First-principles data

Within r2SCAN, a Mg₄AuGaSi(101) slab (P4/mmm) is found to have an E_vac − EF of 3.6 eV.
The (105) surface of Pd7Zn3 (P4/mmm) was studied in LDA, where its E_vac − EF equals 5.3 eV.